Calculated properties

Within HSE, a gallium vacancy in zinc-blende GaSb [F-43m, no. 216] (most stable geometry for each charge state) (remark: not checked against measurements) is found to have a transition level above the valence band top at a hydrostatic volume change of -1.5% (-2/-3) of 0.412 eV, a transition level above the valence band top at a hydrostatic volume change of +1.5% (-2/-3) of 0.400 eV, a transition level above the valence band top at -2% biaxial strain in the (001) plane in the most favourable orientation (-2/-3) of 0.408 eV, a transition level above the valence band top at +2% biaxial strain in the (001) plane in the most favourable orientation (-2/-3) of 0.305 eV, a transition level above the valence band top at -1% strain under uniaxial stress along [110] in the most favourable orientation (-2/-3) of 0.397 eV and a transition level above the valence band top at +1% strain under uniaxial stress along [110] in the most favourable orientation (-2/-3) of 0.390 eV.

Within HSE, a defect pair of hafnium-site lanthanum and hafnium-site tantalum in hafnium oxide HfO2 [Pca21, no. 29] (most stable geometry for each charge state) (remark: the supercell may bias an open shell's anisotropy; not checked against measurements) is found to have a transition level above the valence band top at a hydrostatic volume change of -1.5% (-1/-3) of 5.304 eV, a transition level above the valence band top at a hydrostatic volume change of +1.5% (-1/-3) of 5.207 eV, a transition level above the valence band top at -2% biaxial strain in the (001) plane (-1/-3) of 5.176 eV, a transition level above the valence band top at +2% biaxial strain in the (001) plane (-1/-3) of 5.291 eV, a transition level above the valence band top at -1% strain under uniaxial stress along [100] (-1/-3) of 5.239 eV and a transition level above the valence band top at +1% strain under uniaxial stress along [100] (-1/-3) of 5.270 eV.

A defect pair of aluminum-site beryllium and aluminum-site magnesium in 2H-AlN (most stable geometry for each charge state) was studied in HSE (remark: the pair may not be bound; its two charges lie on unlike sites or axes; not checked against measurements), where its transition level above the valence band top at a hydrostatic volume change of -1.5% (-1/-2) equals 1.657 eV, its transition level above the valence band top at a hydrostatic volume change of +1.5% (-1/-2) equals 1.634 eV, its transition level above the valence band top at -2% biaxial strain in the (001) plane (-1/-2) equals 1.802 eV, its transition level above the valence band top at +2% biaxial strain in the (001) plane (-1/-2) equals 1.465 eV, its transition level above the valence band top at -1% strain under uniaxial stress along [100] in the most favourable orientation (-1/-2) equals 1.679 eV and its transition level above the valence band top at +1% strain under uniaxial stress along [100] in the most favourable orientation (-1/-2) equals 1.611 eV.

A defect pair of indium-site magnesium and oxygen-site nitrogen in bixbyite In2O3 [Ia-3, no. 206] (most stable geometry for each charge state) was studied in HSE (remark: the supercell may bias an open shell's anisotropy; not checked against measurements), where its transition level above the valence band top at a hydrostatic volume change of -1.5% (+2/+1) equals 1.857 eV, its transition level above the valence band top at a hydrostatic volume change of +1.5% (+2/+1) equals 2.006 eV, its transition level above the valence band top at -2% biaxial strain in the (001) plane in the most favourable orientation (+2/+1) equals 1.799 eV, its transition level above the valence band top at +2% biaxial strain in the (001) plane in the most favourable orientation (+2/+1) equals 1.994 eV, its transition level above the valence band top at -1% strain under uniaxial stress along [110] in the most favourable orientation (+2/+1) equals 1.893 eV and its transition level above the valence band top at +1% strain under uniaxial stress along [110] in the most favourable orientation (+2/+1) equals 1.948 eV.

Within HSE, a defect pair of boron-site magnesium and a nitrogen vacancy in c-BN (most stable geometry for each charge state) (remark: not checked against measurements) is found to have a transition level above the valence band top at a hydrostatic volume change of -1.5% (0/-1) of 4.630 eV, a transition level above the valence band top at a hydrostatic volume change of +1.5% (0/-1) of 4.605 eV, a transition level above the valence band top at -2% biaxial strain in the (001) plane in the most favourable orientation (0/-1) of 4.279 eV, a transition level above the valence band top at +2% biaxial strain in the (001) plane in the most favourable orientation (0/-1) of 4.291 eV, a transition level above the valence band top at -1% strain under uniaxial stress along [110] in the most favourable orientation (0/-1) of 4.489 eV and a transition level above the valence band top at +1% strain under uniaxial stress along [110] in the most favourable orientation (0/-1) of 4.488 eV.

Within HSE, a defect pair of tin-site tantalum and tin-site zinc in rutile SnO2 (most stable geometry for each charge state) (remark: the supercell may bias an open shell's anisotropy; not checked against measurements) is found to have a transition level above the valence band top at a hydrostatic volume change of -1.5% (+1/0) of 0.425 eV, a transition level above the valence band top at a hydrostatic volume change of +1.5% (+1/0) of 0.454 eV, a transition level above the valence band top at -2% biaxial strain in the (001) plane (+1/0) of 0.466 eV, a transition level above the valence band top at +2% biaxial strain in the (001) plane (+1/0) of 0.429 eV, a transition level above the valence band top at -1% strain under uniaxial stress along [100] in the most favourable orientation (+1/0) of 0.447 eV and a transition level above the valence band top at +1% strain under uniaxial stress along [100] in the most favourable orientation (+1/0) of 0.445 eV.

Mn on Ga's site next to P on N's site in wurtzite GaN [P63mc] (in its lowest form at each charge) was studied in HSE (remark: not checked against measurements), where its transition level above the valence band top at a hydrostatic volume change of -1.5% (+1/0) equals 1.137 eV, its transition level above the valence band top at a hydrostatic volume change of +1.5% (+1/0) equals 1.073 eV, its transition level above the valence band top at -2% biaxial strain in the (001) plane (+1/0) equals 1.197 eV, its transition level above the valence band top at +2% biaxial strain in the (001) plane (+1/0) equals 0.872 eV, its transition level above the valence band top at -1% strain under uniaxial stress along [100] in the most favourable orientation (+1/0) equals 1.122 eV and its transition level above the valence band top at +1% strain under uniaxial stress along [100] in the most favourable orientation (+1/0) equals 1.096 eV.

Within HSE, a defect pair of nitrogen-site carbon and silicon-site germanium in beta-Si3N4 [P63/m, no. 176] (most stable geometry for each charge state) (remark: the supercell may bias an open shell's anisotropy; not checked against measurements) is found to have a transition level above the valence band top at a hydrostatic volume change of -1.5% (+1/0) of 1.297 eV, a transition level above the valence band top at a hydrostatic volume change of +1.5% (+1/0) of 1.157 eV, a transition level above the valence band top at -2% biaxial strain in the (001) plane (+1/0) of 1.162 eV, a transition level above the valence band top at +2% biaxial strain in the (001) plane (+1/0) of 1.353 eV, a transition level above the valence band top at -1% strain under uniaxial stress along [100] in the most favourable orientation (+1/0) of 1.210 eV and a transition level above the valence band top at +1% strain under uniaxial stress along [100] in the most favourable orientation (+1/0) of 1.238 eV.